crystal	case	method	remark	relative energy of the identically strained bulk counterpart (unstrained monoclinic P21/c bulk taken as zero) [meV per cation]
vacuum-separated Hf0.5Zr0.5O2 (112) slab containing 8 cation planes and constructed from the tetragonal structure (space group P42/nmc)	indexed on a 3.6 × 3.6 × 5.2 Å cell, Hf and Zr in alternate planes, at +3% biaxial strain, bare	HSE06 on r2SCAN+rVV10 geometries	not checked against measurements	167.7
slab model of the orthorhombic Pbcn HfO2 (100) surface (free-standing, 6 cation layers)	indexed on a 4.9 × 5.7 × 5.2 Å cell, at -3% biaxial strain, bare	r2SCAN+rVV10	not checked against measurements	154.1
isolated slab with 6 metal-atom layers built from bulk antipolar Pbca ZrO2 in the (100) orientation	indexed on a 10.1 × 5.3 × 5.1 Å cell, at +3% biaxial strain, bare	HSE06 on r2SCAN+rVV10 geometries	not checked against measurements	140.9